Computed values

At the r2SCAN level, a disordered solid solution of Lu₃.₇₅Y₁.₂₅Ge₃ [No. 193] shows an average volume per atom of 23 Å³/atom.
According to r2SCAN, a disordered solid solution of CuB₀.₆₄₃Al₀.₃₅₇Se₂ [No. 122] has an average volume per atom of 19 Å³/atom.
At the r2SCAN level, beta-SnB₄O₇ shows an average volume per atom of 9 Å³/atom.
According to r2SCAN, a disordered solid solution of Co₀.₇₅Fe₀.₂₅Si [No. 198] has an average volume per atom of 11 Å³/atom.
At the r2SCAN level, PuGa₂ [No. 191] shows an average volume per atom of 20 Å³/atom.
At the r2SCAN+rVV10 level, VBi [No. 51] shows an average volume per atom of 23 Å³/atom.
According to r2SCAN, a random alloy of Nb3SiB [P4/mbm] has an average volume per atom of 14 Å³/atom.
At the r2SCAN+rVV10 level, HfTaSe₄ [No. 10] shows an average volume per atom of 24 Å³/atom.